Simulation summary

The (11-20) surface of TaNb2WC4 [R3m] (6.3 Å film) was studied in rev-vdW-DF2, where its electronic density of states near the Fermi level (within about 0.2 eV) equals 0.502 states/eV per atom.